Simulation summary

C$_{15}$H$_{14}$Cl$_2$CuN$_6$O$_2$ in P-1, #2 by hybrid DFT (HSE06) => computed E$_g$ (direct) 3.14 eV
Sr5PbS6 in C2/m by hybrid DFT (HSE06) => computed E$_g$ (direct) 3.66 eV, computed E$_g$ (with SOC) 3.36 eV, computed minimum vertical band gap in the presence of SOC 3.57 eV